Calculated properties

Formula & System & Theory & Remark & Result \\
\hline
gaseous TiCpCl & name: chloro(cyclopentadienyl)titanium & G0W0@ωB97X-D3(BJ)//ωB97X-D3(BJ) & not checked against measurements & binding energy of occupied level 1 (counted from the highest, with levels of like energy grouped) 7.0 eV; binding energy of occupied level 2 (counted from the highest, with levels of like energy grouped) 7.8 eV; binding energy of occupied level 3 (counted from the highest, with levels of like energy grouped) 9.6 eV; binding energy of occupied level 4 (counted from the highest, with levels of like energy grouped) 11.0 eV; binding energy of occupied level 5 (counted from the highest, with levels of like energy grouped) 11.6 eV; binding energy of occupied level 6 (counted from the highest, with levels of like energy grouped) 11.7 eV \\
gaseous Ag(OH) & name: hydroxosilver & G0W0@ωB97X-D3(BJ)//ωB97X-D3(BJ) & not checked against measurements & binding energy of occupied level 1 (counted from the highest, with levels of like energy grouped) 9.2 eV; binding energy of occupied level 2 (counted from the highest, with levels of like energy grouped) 11.9 eV; binding energy of occupied level 3 (counted from the highest, with levels of like energy grouped) 12.9 eV; binding energy of occupied level 4 (counted from the highest, with levels of like energy grouped) 14.6 eV; binding energy of occupied level 5 (counted from the highest, with levels of like energy grouped) 27.7 eV \\
gaseous ZnS & name: zinc monosulfide & G0W0@ωB97X-D3(BJ)//ωB97X-D3(BJ) & - & binding energy of occupied level 1 (counted from the highest, with levels of like energy grouped) 8.6 eV \\
gaseous TiF4(NHMe2) & name: (dimethylamine)tetrafluorotitanium & G0W0@ωB97X-D3(BJ)//ωB97X-D3(BJ) & not checked against measurements & binding energy of occupied level 1 (counted from the highest, with levels of like energy grouped) 11.5 eV; binding energy of occupied level 2 (counted from the highest, with levels of like energy grouped) 13.9 eV; binding energy of occupied level 3 (counted from the highest, with levels of like energy grouped) 14.1 eV; binding energy of occupied level 4 (counted from the highest, with levels of like energy grouped) 14.3 eV; binding energy of occupied level 5 (counted from the highest, with levels of like energy grouped) 14.6 eV; binding energy of occupied level 6 (counted from the highest, with levels of like energy grouped) 14.6 eV \\
gaseous Ir(CO)3 & name: tricarbonyliridium & G0W0@ωB97X-D3(BJ)//ωB97X-D3(BJ) & not checked against measurements & binding energy of occupied level 1 (counted from the highest, with levels of like energy grouped) 7.8 eV; binding energy of occupied level 2 (counted from the highest, with levels of like energy grouped) 8.6 eV; binding energy of occupied level 3 (counted from the highest, with levels of like energy grouped) 9.4 eV; binding energy of occupied level 4 (counted from the highest, with levels of like energy grouped) 9.8 eV; binding energy of occupied level 5 (counted from the highest, with levels of like energy grouped) 10.5 eV; binding energy of occupied level 6 (counted from the highest, with levels of like energy grouped) 10.7 eV \\
gaseous BF2I & name: difluoroiodoborane & G0W0@ωB97X-D3(BJ)//ωB97X-D3(BJ) & - & binding energy of occupied level 1 (counted from the highest, with levels of like energy grouped) 10.6 eV; binding energy of occupied level 2 (counted from the highest, with levels of like energy grouped) 10.8 eV; binding energy of occupied level 3 (counted from the highest, with levels of like energy grouped) 13.1 eV; binding energy of occupied level 4 (counted from the highest, with levels of like energy grouped) 16.4 eV; binding energy of occupied level 5 (counted from the highest, with levels of like energy grouped) 18.0 eV; binding energy of occupied level 6 (counted from the highest, with levels of like energy grouped) 19.4 eV \\
gaseous SiH2Br & name: bromosilyl radical & G0W0@ωB97X-D3(BJ)//ωB97X-D3(BJ) & not checked against measurements & binding energy of occupied level 1 (counted from the highest, with levels of like energy grouped) 8.9 eV; binding energy of occupied level 2 (counted from the highest, with levels of like energy grouped) 11.1 eV; binding energy of occupied level 3 (counted from the highest, with levels of like energy grouped) 11.3 eV; binding energy of occupied level 4 (counted from the highest, with levels of like energy grouped) 11.8 eV; binding energy of occupied level 5 (counted from the highest, with levels of like energy grouped) 12.9 eV; binding energy of occupied level 6 (counted from the highest, with levels of like energy grouped) 13.2 eV \\
gaseous Mn(SiH3)(CO)4 & name: tetracarbonyl(silyl)manganese & G0W0@ωB97X-D3(BJ)//ωB97X-D3(BJ) & not checked against measurements & binding energy of occupied level 1 (counted from the highest, with levels of like energy grouped) 8.8 eV; binding energy of occupied level 2 (counted from the highest, with levels of like energy grouped) 9.1 eV; binding energy of occupied level 3 (counted from the highest, with levels of like energy grouped) 9.2 eV; binding energy of occupied level 4 (counted from the highest, with levels of like energy grouped) 12.1 eV; binding energy of occupied level 5 (counted from the highest, with levels of like energy grouped) 14.7 eV; binding energy of occupied level 6 (counted from the highest, with levels of like energy grouped) 15.0 eV \\